Calculated properties

gas-phase silylation NiCp(NO) + SiH4 → Ni(SiH3)(NO) + CpH by ωB97X-D3(BJ) => d(H–Si) of the reacting bond in the second reactant 1.48 angstrom, MBO(H–Si) for the reacting bond in the second reactant 0.96